First-principles data

| Compound | Symmetry | Case | Functional | Remark | Substitution energy [eV] |
|---|---|---|---|---|---|
| Ba2CuN2 | I4/mmm | K substituting for Ba, 1 in 10 | r2SCAN+SOC | - | 2.16 |
| In4AlAs4Sb | I-4m2 | Cd substituting for Al, 1 in 5 | SevenNet-l3i5 (machine-learned potential) | - | 0.42 |
| LaRhAsO | P4/nmm | Sb substituting for As, 1 in 8 | SevenNet-0 (machine-learned potential) | - | 0.20 |
| triclinic Sc$_{6}$Ge$_{2}$PS$_{3}$ | P$\bar{1}$ | Se replacing S (SeS) (site 1 of 2), 1 out of 9 | PBEsol | - | 0.56 |
| Sr2GeAsSb | P-1 | Au substituting for Ge, 1 in 6 | HSE06 | - | -0.67 |
| rhombohedral Ti$_{5}$C$_{3}$P$_{2}$ | R$\bar{3}$m | Si replacing C (SiC) (site 1 of 2), 1 out of 12 | r2SCAN+D3(BJ)-ATM | - | 2.92 |
| rhombohedral B$_{4}$PAs$_{2}$Sb | R3m | Ge replacing B (GeB) (next to 4 As), 1 out of 16 | PBEsol+D3 | doubtful: it includes the strain energy of another functional's geometry | 2.07 |
| cubic HfMn | Fd$\bar{3}$m | Ti replacing Hf (TiHf), 1 out of 12 | PBEsol | doubtful | 0.01 |
| tetragonal MgPt$_{5}$P | P4/mmm | Ag replacing Mg (AgMg), 1 out of 4 | r2SCAN | - | 3.06 |
| tetragonal Cs$_{2}$NbClI$_{5}$ | I4mm | F replacing Cl (FCl), 1 out of 4 | HSE06 | - | -2.09 |
| rhombohedral Sc$_{2}$Ga$_{2}$AlN$_{5}$ | R3m | Ti replacing Sc (TiSc) (site 2 of 2), 1 out of 8 | HSE06 | - | 1.40 |
| orthorhombic nickel monosilicide | Pmmn | Sn replacing Si (SnSi), 1 out of 16 | LDA | doubtful: it includes the strain energy of another functional's geometry | 2.03 |
| tetragonal TiNi$_{2}$Si$_{3}$ | I4/mmm | Pd replacing Ni (PdNi) (5-fold site), 1 out of 16 | MACE-MPA-0 (machine-learned potential) | - | 0.70 |
| orthorhombic Sr$_{2}$Pd$_{4}$ZnP$_{3}$ | C222 | Li replacing Pd (LiPd) (site 1 of 3), 1 out of 12 | r2SCAN+SOC | doubtful: it includes the strain energy of another functional's geometry | -0.34 |
| RbCuO2 | C2/c, No. 15 | substitutional potassium on the rubidium site, on 1 of 8 sublattice sites | SevenNet-l3i5 (machine-learned potential) | - | -0.05 |
| trigonal TiMoN$_{2}$ | P$\bar{3}$m1 | P replacing N (PN), 1 out of 18 | PBEsol | - | 3.14 |
| Ca2RhNi3Sb4 | C222 | Fe substituting for Ni (4-fold site), 1 in 9 | PBEsol | - | 0.54 |
| ZrTeS$_{4}$ | - | Sb replacing Te (SbTe) in a sheet, 1 out of 6 | WC | doubtful: it includes the strain energy of another functional's geometry | -0.45 |
| Mn2FeAl3 | P4/mmm | Pb substituting for Al (13-fold site), 1 in 12 | r2SCAN | - | 2.83 |
| monoclinic nickel(II) tungstate | P2/c | Cl replacing O (ClO) (next to 1 Ni and 2 W), 1 out of 16 | r2SCAN | not the ground state | 3.31 |
| HgZn5S6 | P3m1 | Cl substituting for S (site 5 of 6), 1 in 24 | r2SCAN+D3(BJ)-ATM | - | 1.30 |
| tetragonal Ti$_{2}$Ag | I4/mmm | Ca replacing Ti (CaTi), 1 out of 18 | PET-OMAD-S (machine-learned potential) | - | 1.63 |
| orthorhombic Fe$_{4}$CoB$_{2}$Si | Fmmm | Ga replacing B (GaB), 1 out of 8 | HSE06 | doubtful: it includes the strain energy of another functional's geometry | 1.09 |
| monoclinic SnGe$_{5}$Te$_{6}$ | Pm | Sb replacing Ge (SbGe) (site 3 of 3), 1 out of 10 | SOGGA11 | doubtful: it includes the strain energy of another functional's geometry | 0.43 |
| Sr3Au2 | R-3 | Ga substituting for Au, 1 in 12 | PET-MAD-S 1.6 (machine-learned potential) | - | 0.88 |
| orthorhombic RhIn$_{5}$ | Pmma | Pb replacing In (PbIn) (site 2 of 4), 1 out of 20 | r2SCAN+SOC | doubtful: it includes the strain energy of another functional's geometry | 0.17 |
| M'-yttrium tantalate | - | Nb replacing Y (NbY), 1 out of 4 | PBEsol | - | 5.50 |
| tetragonal Ga$_{2}$S$_{2}$Te | I4$_{1}$md | Fe replacing Ga (FeGa), 1 out of 16 | r2SCAN | - | 1.26 |
| monoclinic Hf$_{5}$S$_{6}$Se$_{2}$Te$_{2}$ | Cm | Lu replacing Hf (LuHf) (next to 4 S, 1 Se and 1 Te), 1 out of 10 | PBEsol | doubtful: it includes the strain energy of another functional's geometry | -0.61 |
| 3R beta-CuCNS | - | Se replacing Cu (SeCu), 1 out of 16 | r2SCAN | - | 2.58 |
| K2TeSe3 | P21/c | Sb substituting for Se (site 3 of 3), 1 in 12 | rVV10 | doubtful: it includes the strain energy of another functional's geometry | 0.61 |
| hexagonal Y$_{2}$CuAs$_{2}$ | P6$_{3}$/mmc | Lu replacing Y (LuY), 1 out of 12 | PBEsol | - | 0.34 |